DFT results

Compound, Space group, Case, Functional, Remark, Result
Ta2NbV3Mn6, "Cmmm, orthorhombic", (010)-plane biaxial strain: +3%, PET-OMat-S (machine-learned potential), -, volume 13.6 Å³/atom
L12 TiIr3, -, -, HSE, -, energy of formation -0.86 eV/atom
Zn2CdC3N6, "C2/m, monoclinic", -, GGA-PBEsol, -, static permittivity 16.1
La2PtPdP2, "P-6m2, hexagonal", -, GGA-PBEsol, -, phonon-limited resistivity at 300 K 50.2 μΩ cm
CsLiMnTe2, I-4m2, +1.6% biaxial strain in the (001) plane, GGA-PBEsol, not the ground state, lowest optical phonon at the zone centre (negative if imaginary) 50.59 cm⁻¹
TaWMo2N4, "Pmm2, orthorhombic", -, r²SCAN, -, phonon-limited resistivity at 300 K 38.2 μΩ cm
K4Pt2Se3S, "C2, monoclinic", -, GGA-PBEsol, doubtful, hole mass (harmonic mean over directions) 1.530 m_e
Hf2Br5Cl, "Amm2, orthorhombic", -, r²SCAN+D3(BJ), -, density 5.470 g/cm³; mean distance to the nearest neighbour 2.621 Å; lattice constant a 6.131 Å; lattice constant b 11.73 Å; lattice constant c 6.685 Å; mean distance from Hf to its 8 nearest neighbours 2.751 Å